compound; space group; experiment; functional; result
Ti₂KF₇; P2/m, #10; -; r²SCAN+U; enthalpy of formation -3.60 eV/atom
ThTe; Fm-3m; ThTe (CsCl type, Pm-3m): density 10.65 g/cm³ (X-ray density); r²SCAN+rVV10; "theoretical density 9.54 g/cm³; decomposition energy ΔE_d (compound minus competing phases) 98 meV atom⁻¹; energy of cohesion 5.55 eV/atom; N(E_F) 0.81 per eV per atom"
SnPtTe; Pca2₁, #29; -; HSE; calculated energy band gap 0.18 eV
Sr3V2Re2O12; P4/mmm; -; r²SCAN+U; cell volume per atom 12.1 Å³/atom
AuBiI₄; P2/m, #10; -; GGA-PBE; enthalpy of formation -0.22 eV/atom
Fe₂Li₂OSe₃; Pc, #7; -; r²SCAN; "theoretical density 3.96 g/cm³; decomposition energy ΔE_d (compound minus competing phases) 51 meV atom⁻¹; energy of cohesion 3.89 eV/atom"
Mn3Si; Pm-3n; Mn3Si (Fm-3m): formation enthalpy -114 kJ/mol, or -0.295 eV/atom (298 K); GGA-PBE; enthalpy of formation -0.23 eV/atom
InAu₃; Pm-3m, #221; -; r²SCAN; total magnetic moment per atom 0.00 Bohr magnetons per atom
SnThZnBr₈; I-4, #82; -; r²SCAN; total magnetic moment per atom 0.00 Bohr magnetons per atom
NbCuLiBr₇; C2, #5; -; r²SCAN+rVV10; calculated energy band gap 0.41 eV
Zr₂Hf₆B₃Te₆; R-3m, #166; -; r²SCAN+rVV10; total magnetic moment per atom 0.00 Bohr magnetons per atom
TlNaF₄; I4₁/amd, #141; -; optB86b-vdW; "theoretical density 6.36 g/cm³; decomposition energy ΔE_d (compound minus competing phases) -33 meV atom⁻¹"
Mn2FeO3F; Ima2; -; r²SCAN+U+rVV10; "theoretical density 4.68 g/cm³; decomposition energy ΔE_d (compound minus competing phases) 50 meV atom⁻¹"
inverse spinel magnesium orthostannate; Imma, #74; Mg2SnO4 (spinel, Fd-3m): density 4.864 g/cm³ (X-ray density); r²SCAN; "theoretical density 4.76 g/cm³; energy of cohesion 5.08 eV/atom"
RhMnLiAs; F-43m, #216; -; r²SCAN; "largest atomic magnetic moment 3.89 Bohr magnetons; saturation magnetisation μ_0M_s 0.86 T; unsigned degree of spin polarisation at E_F 75 %; lowest energy among non-FM spin configurations, referenced to FM 94 meV per magnetic atom"
YKrCl₃; Pm-3m, #221; -; r²SCAN+rVV10; cell volume per atom 29.4 Å³/atom